Interstitial O in cubic BAs (electrically neutral) was studied in r2SCAN (remark: rough, as an atom is too loosely held to be harmonic), where its radial force constant of the shortest O–B pair equals 27.7 eV/Å², its radial force constant of the shortest O–As pair equals 25.5 eV/Å², its k_stretch(O–As) for the 2nd closest As atom to O equals 4.3 eV/Å² and its k_stretch(O–B) for the 2nd–3rd closest B atoms to O equals 2.5 eV/Å².